Computed values

formula, space group, case, theory, remark, result
Cd2Si2As3P, C2, -, DFT (PBEsol), -, heat of formation -0.13 eV atom⁻¹
PdTeO3, P21/m, "sheet, 1 layer", hybrid DFT (HSE06), doubtful: it includes the strain energy of another functional's geometry, heat of formation -0.71 eV atom⁻¹
tetragonal Cs1 Cu1 Na2 S2(1 0 0) surface, I4/mmm, 7.4 Å thick layer, HSE12, "doubtful: the cells may differ in a second way, such as a distortion that only some of them made, so their differences needn't come from the stated change", theoretical Eg^dir 2.748 eV
tetragonal Ga1 Hf4 Pd1, P4/mcc, "Au on the Pd site (Au_Pd), 1 out of 4", DFT (PBEsol), -, density of states N(E) averaged over approximately EF ± 0.4 eV 1.052 states/eV per atom
rhombohedral As3 Ga8 P1 Sb4, R-3m, -, MACE-MPA-0 (machine-learned potential), -, bulk modulus 53 GPa
Ag3Al5, P4/mmm, -, DFT (PBEsol), -, softest optical mode frequency at q = 0 (negative if unstable) 53.73 1/cm
tetragonal Bi1 Te1 U1, P4/nmm, "neutral vacancy on the Te sublattice (V_Te), 24-atom supercell, referenced to the pure elements", PBEsol+D3(BJ)-ATM, doubtful: it includes the strain energy of another functional's geometry, formation enthalpy 4.41 eV
rhombohedral Ag2 Ba1 In4 Pd1, R-3m, -, hybrid DFT (HSE06), -, theoretical E_gap 0.00 eV